| formula | space group | system | functional | result |
|---|---|---|---|---|
| GaAl6NAs6 | Cm | +1.2% uniaxial strain along [100] | r2SCAN | average volume per atom 20.6 A^3/atom |
| Zn2GaPN4 | I-4 | - | PBEsol | elastic stiffness constant C13 156.3 GPa; elastic stiffness constant C33 276.1 GPa; elastic stiffness constant C44 148.2 GPa; Poisson's ratio from the Hill-averaged bulk and shear moduli 0.272; polycrystalline longitudinal sound velocity 7.706 km/s; polycrystalline transverse sound velocity 4.313 km/s |
| HgBi2 | P-3m1 | - | PBEsol | average volume per atom 31.0 A^3/atom |
| Nb2 Pt1 S6 | C2/m | -1.2% biaxial strain in the (001) plane | rev-vdW-DF2 | average volume per atom 18.8 A^3/atom |